First-principles data

compound	space group	system	measured	theory	remark	result
glaserite-type NaO8Rb3Ru2	-	Cl on the O site (Cl(O)) (2-fold site), 1-in-24 replacement	-	PBEsol	doubtful	maximum atom-resolved spin moment 1.241 μB
CoSnZn	Ama2	-	-	r2SCAN+rVV10	-	V/N 16.5 Å³/atom
MnFeCu4Ga6	I4/mmm	-	-	PBEsol	-	formation enthalpy -0.05 eV/atom
(100)-oriented Ga3NPSb surface	Imm2	7.3 Å thick film	-	r2SCAN	-	γ_surf 0.46 J/m^2
TiTaSb	I4/mmm	-	-	PBEsol	-	lowest optical phonon frequency at Γ (imaginary shown as negative) 95.57 cm-1
PS3Sn	R-3	nanosheet, 3-layer slab	-	r2SCAN	-	conduction band minimum below the vacuum level 4.10 eV
(110)-oriented AuCa4N2Sn surface	Amm2	4.3 Å thick film	-	LDA	-	DOS near EF (about ±0.2 eV) 0.436 states/eV per atom
(10-10)-oriented AtOTl3 surface	P63/mmc	12.4 Å thick film	-	HSE06	-	calculated direct band gap 2.235 eV
(110)-oriented Al5BaSc4 surface	P4/mmm	9.8 Å thick film	-	HSE06	-	DOS near EF (about ±0.2 eV) 0.455 states/eV per atom
manganese gallate	I-4	-	MnGa2O4 (cubic, Fd-3m): ordered moment = 3.6 μB (for Mn, 4.2 K)	HSE06	-	calculated max. energy gap near EF 2.716 eV; calculated electronic gap between occupied and empty levels 2.716 eV; maximum atom-resolved spin moment 4.542 μB
B2S5Sr2	P1	-	-	DD-r2SCANH	-	calculated max. energy gap near EF 4.781 eV; calculated electronic gap between occupied and empty levels 4.781 eV
(11-20)-oriented HfN2Ti surface	R-3m	9.3 Å thick film	-	r2SCAN	-	γ_surf 2.87 J/m^2